Calculated properties

## Ta-Ti-Mo compound TaTi2Mo9 (space group Immm, no. 71)
vdW-DF-C09 results
remark: doubtful: it includes the strain energy of another functional's geometry
energy of mixing from TiMo3 and TaMo3 in the Immm structure: -2.733 meV/atom